Calculated properties

rutile germania [P4_2/mnm, #136], V_O (q = 0), 48-atom cell, O-rich by PBEsol+D3(BJ) (remark: doubtful: it includes the strain energy of another functional's geometry) => E_f 4.70 eV
Al2 As3 Ga1 [P3m1, #156] by PBE0@PBE => computed energy gap 2.57 eV
Ba2 Cl2 P1 Rb1 [P-6m2, #187], (11-20) surface, 6.7 Å film by PBE0@PBE => electron affinity χ 1.46 eV
ordered K2Se1.5S1.5 [P1, #1] by PBE+D4 (remark: doubtful: it includes the strain energy of another functional's geometry) => E_form -0.79 eV atom⁻¹
β-germanium(IV) nitride [P6_3/m, #176], V_Ge (q = 0), 28-atom cell by PBEsol (remark: doubtful) => largest on-site spin moment 0.696 Bohr magnetons
Nb1 O4 W1 [Cmmm, #65], (100) surface, 3.5 Å film by PBE => surface formation energy 1.25 J/m2
Mg1 O6 Zn5 [P31m, #157] by PBE (remark: doubtful) => average electronic part of the relative permittivity 4.590, isotropically averaged refractive index n(λ → ∞) 2.143
Mo1 N2 Ti1 [P-6m2, #187] by PET-OMAD-S (machine-learned potential) => B_0 295 GPa